First-principles data

Calculations on Pb on the Ag site (Pb_Ag) (next to 5 Ag and 7 Al) in Ag4Al5 (#12) (1/12 substitution) with OFR2 yield a near-Fermi-level density of states (DOS, window half-width ≈ 0.4 eV) of 0.321 states/eV per atom.

Calculations on LiGaSeS (#24) with WC (remark: doubtful: it includes the strain energy of another functional's geometry) yield an energy of mixing ΔE_mix (reference states: LiGaS2 and LiGaSe2, both in space group I-42d) of 4.335 meV atom⁻¹.